When NiPd5Tl2H (space group P4/mmm) is calculated with PBEsol, the net magnetic moment μ is 0.1 μB/atom. When LiCoNi2 (space group Fm-3m) is calculated with r2SCAN, the net magnetic moment μ is 0.8 μB/atom. We ran r²SCAN+rVV10 on BaSbF5 (space group Pbcm) and found that its net magnetic moment μ is 0.0 μB/atom. We ran r2SCAN on TaCo3B2 (space group R-3m) and found that its net magnetic moment μ is 0.0 μB/atom. When Co9B (space group Cmcm) is calculated with r2SCAN (remark: the magnetic order is undecided), the net magnetic moment μ is 1.6 μB/atom. When Mg2ZnO3 (space group R3m) is calculated with r²SCANh, the net magnetic moment μ is 0.0 μB/atom. We ran r2SCAN on La10ThCoNiSb11 (space group P1) (remark: the magnetic order is undecided) and found that its net magnetic moment μ is 0.0 μB/atom. When Ca4AgO5 (space group I4/m) is calculated with r2SCAN, the net magnetic moment μ is 0.0 μB/atom. When Cu5ScO4 (space group Immm) is calculated with r2SCAN, the net magnetic moment μ is 0.0 μB/atom. When Sr5C2Te (space group Cm) is calculated with r2SCAN, the net magnetic moment μ is 0.0 μB/atom. We ran r2SCAN on CrMnAlC (space group Pmma) and found that its net magnetic moment μ is 0.0 μB/atom. When HoCCl6 (space group P2_1/m) is calculated with r²SCAN+rVV10 (remark: 4f moments left out), the net magnetic moment μ is 0.0 μB/atom. We ran r²SCAN+rVV10 on Mg5SiP2 (space group Pmmn) and found that its net magnetic moment μ is 0.0 μB/atom. We ran r²SCAN+rVV10 on BiAl2O5 (space group Pmc21) and found that its net magnetic moment μ is 0.0 μB/atom. We ran r²SCAN+rVV10 on Ru3AlSb4 (space group Pmn21) and found that its net magnetic moment μ is 0.0 μB/atom. We ran r2SCAN on PtSi2O6 (space group P-3) and found that its net magnetic moment μ is 0.0 μB/atom.